Calculated properties

[r2SCAN+SOC] Ta4Ti [R-3m]: V/N = 18 Å³/atom
[PET-MAD-S 1.6 (machine-learned potential)] Ba2MgF6 [I4/mmm]: V/N = 15 Å³/atom
[PET-OMAD-S (machine-learned potential)] zinc-blende GeSi, at 6 GPa: V/N = 20 Å³/atom
[DFT (r2SCAN)] Al2Fe3Mo [P3m1]: V/N = 13 Å³/atom